## monoclinic Ba2BiSbO6
LDA results
remark: doubtful: it includes the strain energy of another functional's geometry
alloy formation enthalpy from the P-1 parent compounds BaBiO3 and BaSbO3: -123.6 meV per atom